[r²SCAN+rVV10] β-Si₃N₄(0001) with respective NH₂ and NH surface densities of 6.0 and 6.0 nm⁻², reaction N-H* + SiH2Me2 → N-SiHMe2* + H2 (first ligand exchange), simulation cell of area 1.50 nm²: equilibrium length of the product's newly created Si-N bond = 1.72 angstrom